Calculated properties

## amorphous InGaZnO4 surface carrying 6.9 × 10¹⁴ OH/cm², gain peak (mostly the O-H stretch of hydrogen-bonded OH bonded to Si) in the infrared difference spectrum (after less before, reacting groups only, field normal to the surface, 20 cm-1 line width) of the step O-SiH3* + H2O → O-SiH2(OH)* + H2 (earlier: SiH3(NiPr2) binds at O-H and loses NiPr2 as HNiPr2), 1.2 nm² cell
r²SCAN+rVV10 results
remark: such values missed their lab check in r2SCAN+rVV10; one small patch, and a learned potential made the glass; the product may have lower forms
ν̃_harm: 3064 1/cm

## a-In–Ga–Zn–O with cation ratio In:Ga:Zn = 2:3:1, Ga atom (bonded to 4 O and 1 H; to 4 O without the defect; 1.69 Å from the defect) at interstitial H (charge -1; as H on metal; nearest metals Zn at 1.6 Å, Ga at 1.7 Å, Ga at 3.2 Å, Ga at 3.5 Å and Zn at 3.6 Å)
HSE06 on r²SCAN geometries results
remark: such values missed their lab check; a learned potential made the glass; usually not the lowest form at this charge
gallium-71 quadrupolar coupling C_Q: 17.1 MHz

## germanium nitride (No. 176), β-Si3N4-type structure, in tension along [10-10], other stresses relaxed
DFT-r2SCAN results
remark: past the peak, where the crystal may have given way
deformation energy ΔE at 23.1% strain in tension: 419.3 meV atom⁻¹

## Si diffusion along the coincidence interface of Cu(111) with Si-terminated 3C-SiC(111), matched at 13:9 surface cells, rotated by 13.9°, SiC strained by -1.4% and -1.4%
RPBE results
remark: the same calculation in r2SCAN missed its lab check; an idealized interface
activation energy for migration of the Si–vacancy pair on Cu sites along [-101]: 0.84 eV
activation energy for migration of the Si–vacancy pair on Cu sites along [1-21]: 0.84 eV

## amorphous In-Zn oxide (In:Zn = 1:5), Zn atom (bonded to 4 O; 3.68 Å from the defect) at an O vacancy holding one H (charge -1; as H on metal; the missing O was bonded to 4 Zn; nearest metals Zn at 1.9 Å, Zn at 1.9 Å, Zn at 2.0 Å, Zn at 2.5 Å and In at 3.0 Å)
DFT-r2SCAN results
remark: such values missed their lab check; a learned potential made the glass; it may ionize in a larger cell; metals trap two of the electrons, and in HSE06 such forms are almost never as stable as charge +1; the sign means little, as η is near 1
⁶⁷Zn quadrupolar coupling constant C_Q: -16.1 MHz
EFG asymmetry parameter η: 0.93

## a-In–Ga–Zn–O with cation ratio In:Ga:Zn = 2:1:3, O atom (bonded to 2 Ga and 1 Zn; 2.57 Å from the defect) at an O vacancy (charge +2; the missing O was bonded to 1 Ga and 3 Zn; nearest metals Zn at 2.2 Å, Ga at 2.2 Å, Zn at 2.2 Å, Zn at 2.6 Å and Ga at 3.2 Å)
LAK on r²SCAN geometries results
remark: such values missed their lab check; a learned potential made the glass; includes a lasting rearrangement of the glass
¹⁷O quadrupolar coupling constant C_Q: 4.99 MHz

## 4H-silicon carbide, Mg-O pair (Mg_Si–O_i), 4H polytype, charge +1, spin 1/2, on the quasi-cubic site of Si, about C1 symmetry, nucleus: O with 1 C at 1.31 Å, 1 Si at 1.70 Å and 1 Mg at 1.99 Å, part of the defect, 2.96 Å from the atom with the most spin
r²SCAN on HSE06 geometries results
¹⁷O nuclear quadrupole coupling e²Qq/h: 9.09 MHz
Voronoi spin population of the atom: -0.012 electrons

## gaseous MoF6, name: molybdenum hexafluoride
G0W0@ωB97X-D3(BJ)//ωB97X-D3(BJ) results
remark: not checked against measurements
vertical ionization energy from occupied level 7 (counted from the HOMO, degenerate levels as one): 37.0 eV
vertical ionization energy from occupied level 8 (counted from the HOMO, degenerate levels as one): 38.0 eV

## HfO2 (Pca21), C on O's site next to La on Hf's site, in its lowest form at each charge
DFT-r2SCAN results
remark: the supercell may bias an open shell's anisotropy; not checked against measurements
lowest eigenvalue of the elastic dipole tensor in charge state 0 (positive for lattice expansion): 16.0 eV
intermediate eigenvalue of the elastic dipole tensor in charge state 0 (positive for lattice expansion): 21.1 eV
P1 in the 0 charge state (elastic dipole principal values ordered P1 ≥ P2 ≥ P3, positive for dilatation of the crystal): 33.9 eV

## CH2C(CH)CH2* dissociation into CH2CCH* and CH2* on the Hf/N-terminated HfN(100) surface
harmonic transition-state theory on r²SCAN+rVV10//rev-vdW-DF2 results
remark: the same calculation in rev-vdW-DF2 missed its lab check on barriers
log10 of the forward rate coefficient in s⁻¹ at 200 °C: -4.5
log10 of the forward rate coefficient in s⁻¹ at 300 °C: -1.3
log10 of the forward rate coefficient in s⁻¹ at 400 °C: 0.9
log10 of the site-normalized backward rate constant in s⁻¹ at unit coverages, 300 °C: 3.8

## monoclinic zirconia, Cl-Sc pair (Cl_O–Sc_Zr), charge -1, spin 1/2, on the O site with 3 Zr at a mean 2.09 Å, about C1 symmetry, nucleus: Zr with 7 O at 2.07 to 2.28 Å, 3.14 Å from the atom with the most spin
DFT-HSE06 results
Voronoi spin population of the atom: 0.175 electrons
integrated s spin density inside the atomic PAW sphere: 0.014 electrons
site-projected net spin of p character (PAW sphere): 0.001 electrons
d-orbital spin population in the atom's PAW sphere: 0.122 electrons
f component of the site's PAW-sphere spin magnetisation: 0.001 electrons

## CH3CH* on Al-terminated Ni2Al3(10-11)
optB88-vdW//rev-vdW-DF2 results
remark: the same calculation in rev-vdW-DF2 missed its lab check
energy of formation from CH4(g) and H2(g): 0.83 eV

## β-silicon nitride, O-vacancy pair (O_N–V_N), on the N site with 3 Si neighbours at a mean 1.73 Å and the N site with 3 Si neighbours at a mean 1.74 Å, net spin 0 μB at charge 0 and 1 μB at charge -1, in a metastable form at charge 0
DFT-HSE06 results
remark: such values missed their lab check
FWHM at 0 K of the luminescence from electron capture by a centre of charge 0: 0.56 eV
PL band width W(0 K) for hole capture by the -1 state: 0.50 eV

## amorphous Ga-Zn oxide (Ga:Zn = 2:1), Zn atom (bonded to 4 O; 2.52 Å from the defect) at interstitial H (charge +1; as a hydroxyl; nearest metals Zn at 2.3 Å, Ga at 2.4 Å, Zn at 2.5 Å, Ga at 2.7 Å and Ga at 3.2 Å)
LAK on r²SCAN geometries results
remark: such values missed their lab check; a learned potential made the glass; includes a lasting rearrangement of the glass
⁶⁷Zn quadrupolar coupling constant C_Q: 28.9 MHz

## RuO4 + HF → RuO3(OH)F addition transition state in the gas phase, singlet path
ωB97X-D3(BJ) results
bond-breaking H···F distance: 1.32 Å
order of the breaking hydrogen-fluorine bond from Mayer analysis: 0.30
length of the forming Ru–F bond: 2.18 Å
Ru–F Mayer bond order (forming bond): 0.51
length of the forming H–O bond: 1.10 Å
H–O Mayer bond order (forming bond): 0.64

## oxygen-vacancy–chlorine complex near the interface of an amorphous Al2O3 film on amorphous SiO2, 1.2 Å into the amorphous Al2O3 from interface 1
DFT-r2SCAN results
remark: one site in one model; a metastable level in HSE06; the glass itself may hold the carrier; includes a wider rearrangement of the stack; the same calculation in HSE06 missed its lab check
+1/0 CTL referenced to the VBM of amorphous Al2O3: 3.69 eV
0/-1 CTL referenced to the VBM of amorphous Al2O3: 3.61 eV